Compound & Symmetry & Case & Functional & Remark & In 3d core-level binding energy shift relative to the average over In sites in the perfect crystal [eV] \\
\hline
bixbyite indium sesquioxide & #206 & atom: In with 6 O at 2.18 Å & r2SCAN ΔSCF & such values missed their lab check & -0.04 \\